DFT results

Task: estimate the rev-vdW-DF2 result for an ordered monolayer of the phosphonic acid C12H27O3P (R-PO(OH)2 → RPO3H* + ½ H2, R = dodecyl) on bare Cu(111) substrate (1-molecule cell, 4.55 molecules/nm²) (remark: this kind of calculation missed its lab check; such changes were mostly too negative).
Answer: Φ_coated − Φ_uncoated -1.04 eV